Computed values

With r²SCAN's bands fitted to HSE06's (with spin-orbit coupling), we obtain for rocksalt LaP in #225 (temperature: 900, bands: hse06, carriers: electrons, doping: 19) an E_CBM − E_VBM of the bands used (HSE06+SOC) of 0.11 eV.
Calculations on Ag2MgSiTe4 in #82 (temperature: 600, bands: hse06, carriers: electrons, doping: 19) with r²SCAN's bands fitted to HSE06's (with spin-orbit coupling) yield an E_CBM − E_VBM of the bands used (HSE06+SOC) of 1.59 eV.
With r²SCAN's bands fitted to HSE06's (with spin-orbit coupling), we obtain for In4S3 in #58 (temperature: 600, bands: hse06, carriers: holes, doping: 19) an E_CBM − E_VBM of the bands used (HSE06+SOC) of 1.03 eV.
With r²SCAN's bands fitted to HSE06's (with spin-orbit coupling), we obtain for CdAs in #61 (temperature: 300, bands: hse06, carriers: holes, doping: 19) an E_CBM − E_VBM of the bands used (HSE06+SOC) of 0.64 eV.
With r²SCAN's bands fitted to HSE06's (with spin-orbit coupling), we obtain for AgIn(SeO4)2 in #12 an E_CBM − E_VBM of the bands used (HSE06+SOC) of 2.76 eV.
With r²SCAN's bands fitted to HSE06's (with spin-orbit coupling), we obtain for Cu2ZnGeTe4 in #7 (temperature: 600, bands: hse06, carriers: holes, doping: 19) an E_CBM − E_VBM of the bands used (HSE06+SOC) of 0.42 eV.
With r²SCAN's bands fitted to HSE06's (with spin-orbit coupling), we obtain for Si2Te3 in #1 (temperature: 900, bands: hse06, carriers: electrons, doping: 19) an E_CBM − E_VBM of the bands used (HSE06+SOC) of 2.42 eV.
Calculations on CdZnAsP in #19 (temperature: 600, bands: hse06, carriers: holes, doping: 19) with r²SCAN's bands fitted to HSE06's (with spin-orbit coupling) yield an E_CBM − E_VBM of the bands used (HSE06+SOC) of 0.90 eV.